{"compound": "single Nb atom adsorbed at an A-type, square-microfaceted step of Pd(111)", "method": "transition-state theory on r2SCAN+rVV10 with PBEsol's prefactor", "remark": "this method missed its lab check on barriers; the adatom is metastable, as it's lower once it enters or rearranges the surface; the slab's magnetism may be an artefact", "hopping rate per path along the step edge, at its foot, at 25 °C [s⁻¹]": 0.16, "hopping rate per path along the step edge, at its foot, at 100 °C [s⁻¹]": 78, "hopping rate per path along the step edge, at its foot, at 250 °C [s⁻¹]": 92000, "hopping rate per path along the step edge, at its foot, at 400 °C [s⁻¹]": 4.7e+06}